Simulation summary

formula, space group, functional, result
delafossite copper tantalum nitride, "R-3m, rhombohedral", r2SCAN, Bader volume averaged over Cu sites 14.9 Å³; Bader volume averaged over Ta sites 9.8 Å³; Bader volume averaged over N sites 12.4 Å³
SrAu2Ga3, "C2/m, monoclinic", r2SCAN, Fermi-level density of states g(EF) in the presence of SOC 0.39 per eV per atom
YbPd2Sn, Fm-3m, r2SCAN, volume-normalised absorption cross-section of a small spherical particle in water over 400–700 nm 28 μm²/μm³; volume-normalised absorption cross-section of a small spherical particle in water over 700–1350 nm 7.1 μm²/μm³
Be2As2O7, "C2/c, monoclinic", r2SCAN, DOS effective mass md* of the conduction band 0.57 m0; Nc at 300 K 1.1e+19 cm^-3; energy separation between the two lowest conduction bands 1.15 eV; effective mass of holes 6.0 m0; mh* (DOS) 11 m0; 300 K effective density of valence-band states NV 9.4e+20 cm^-3
CoIr, Pmma, r2SCAN, "normalized volume derivative of the magnetic moment, (V/M)(dM/dV) 1.36; modulus of hydrostatic compression 272 GPa"
NiIr2Ga3, P4/mmm, r2SCAN, volume per atom 13 Å3/atom
C14H14ClNO2S, "P-1, triclinic", r²SCAN+rVV10, conduction-band effective mass at 17° from [10−1] 2.5 m0; conduction-band effective mass at 5° from [101] 3.9 m0; electron effective mass at 13° from the b axis 8.1 m0
Ti2ZnSn, "I4/mmm, tetragonal", r2SCAN, reflectance at a wavelength of 450 nm 45 %; reflectance at a wavelength of 550 nm 48 %; reflectance at a wavelength of 633 nm 50 %; reflectance at a wavelength of 650 nm 50 %
RbK2In3F12, "R-3m, rhombohedral", r2SCAN, hole effective mass in the ab plane 24 m0; effective mass of holes in the c direction 14 m0
SrMg2N2, "P-3m1, trigonal", r2SCAN, hole effective mass in the ab plane 1.2 m0; effective mass of holes in the c direction 1.4 m0
Zr3Ir7Si4, "C2/m, monoclinic", r2SCAN, "free-carrier plasma frequency 2.87 eV; √⟨v_F²⟩ 3.61 ×10⁵ m/s; ρλ 23.4 ×10⁻¹⁶ Ω m²; ωp,min 2.52 eV; maximum Drude plasma frequency 3.29 eV; product of bulk resistivity and mean free path (ρ0λ) along the optimal axis 18.3 ×10⁻¹⁶ Ω m²"
Mg6Sn5Bi, Immm, r2SCAN, position of the reflectivity dip 570 nm; dip reflectivity R_dip 66 %